First-principles data

According to r2SCAN+D4, BN (boron nitride) in No. 194 has a formation energy of -1.39 eV per atom. Experiment gives it a formation enthalpy of -60.2 kcal/mol (hexagonal, 298 K, fluorine combustion calorimetry). According to r2SCAN+rVV10, InSb$_2$Se$_4$Cl in No. 12 has a formation energy of -0.54 eV per atom. According to r2SCAN+D4, Sb2O2(SO4) in C2 has a formation energy of -1.45 eV per atom. According to r2SCAN+rVV10, Be$_3$PoBr$_4$ in No. 1 has a formation energy of -0.80 eV per atom. According to GGA-PBE, BaAu2Bi2 in P21/m has a formation energy of -0.54 eV per atom. According to r2SCAN meta-GGA, half-Heusler RuVSb has a formation energy of -0.32 eV per atom. At the r2SCAN meta-GGA level, ordered K$_{0.5}$Na$_{0.5}$SbS$_2$ in No. 5 shows a formation energy of -0.82 eV per atom. According to r2SCAN meta-GGA, Bi$_3$NiZr$_3$Hf$_2$ in No. 193 has a formation energy of -0.40 eV per atom. At the r2SCAN meta-GGA level, Zn$_4$MgSrP$_4$ in No. 164 shows a formation energy of -0.65 eV per atom. At the GGA-PBEsol level, CuTl$_4$I$_5$ in No. 87 shows a formation energy of -0.42 eV per atom. At the r2SCAN meta-GGA level, Zr11Rh7 in P1 shows a formation energy of -0.62 eV per atom. At the r2SCAN+rVV10 level, Zr$_3$Rb$_4$Se$_{14}$ in No. 15 shows a formation energy of -1.18 eV per atom.